First-principles data

Crystal & Symmetry & Functional & Optical absorption per unit volume of a small spherical particle in water between 400 and 700 nm [μm²/μm³] & Optical absorption per unit volume of a small spherical particle in water between 700 and 1350 nm [μm²/μm³] \\
\hline
Hf3Pd2Zn4 & C2/m & DFT (r2SCAN) & 14 & 4.9 \\